{"compound": "Sn₃PtIr₂La₃", "space_group": "P-62m, #189", "method": "DFT-PBEsol", "bulk elastic modulus [GPa]": 114}
{"compound": "La3PtCu", "space_group": "C2/m", "method": "DFT-PBEsol", "bulk elastic modulus [GPa]": 47}
{"compound": "ordered Sn₀.₂₅Ge₀.₂₅Si₀.₅O₂", "space_group": "Pm, #6", "method": "DFT-PBEsol", "bulk elastic modulus [GPa]": 246}
{"compound": "Cu3AsSe4", "space_group": "P-43m", "method": "DFT-HSE06", "bulk elastic modulus [GPa]": 64}